First-principles data

compound & space group & case & theory & result \\
\hline
Cd$_{5}$SeTe$_{4}$ & I$\bar{4}$m2, no. 119 & - & PBEsol & electron effective mass 0.05 m_e \\
NiGe & P4/nmm, no. 129 & -4.5% biaxial strain in the (110) plane & HSE06 & calculated band-gap energy 0.00 eV \\
CsRbK$_{2}$S$_{2}$ & P4mm, no. 99 & - & HSE06 & calculated band-gap energy 3.19 eV \\
InAl$_{4}$Sb$_{5}$ & I$\bar{4}$, no. 82 & - & PBEsol & E$_{f}$ -0.11 eV per atom \\
Ge$_{2}$Sn & P4/nmm, no. 129 & - & SCAN+rVV10 & volume 21.6 Å³/atom \\
TiMoRu$_{6}$ & P4/mmm, no. 123 & - & PBEsol & B$_{0}$ 298 GPa \\
BeHgS$_{2}$ & Cm, no. 8 & - & r2SCAN & volume 19.3 Å³/atom \\
Sc$_{2}$ZnSi$_{2}$ & P4/mbm, no. 127 & - & PBEsol & volume 16.7 Å³/atom \\